[N12-SX] rhombohedral Ba2BiSbO6 (R-3) (remark: doubtful: it includes the strain energy of another functional's geometry): ΔE_mix vs. R-3 BaBiO3 and R-3 BaSbO3 = -145.3 meV atom⁻¹